Calculated properties

According to r2SCAN, SrCaTi2O6 [No. 123] (at p = 8 GPa) has a cell volume per atom of 11.2 Å³ per atom.
At the PBE level, VWTaC3 [P3m1] shows a cell volume per atom of 10.2 Å³ per atom.